Computed values

When Na2Nb4O19Se4 (No. 2) is calculated with r2SCAN meta-GGA, the energy of formation is -2.0 eV/atom.
We ran r2SCAN meta-GGA on ScIr6Ga5 (Cmmm) and found that its reflectance (450 nm) is 43 %, its reflectance (550 nm) is 44 %, its reflectance (633 nm) is 47 % and its reflectance (650 nm) is 47 %.
When Sn2Pa2Se7 (No. 44) is calculated with r²SCAN+rVV10, the electrons per atom (filled shells, Se 4p) is 4.3 and the band centre from the valence band top (filled shells, Se 4p) is -2.76 eV.
We ran r2SCAN meta-GGA on CaAg3Au2 (C2/m) and found that its states at Fermi level with spin-orbit coupling is 0.28 per eV per atom.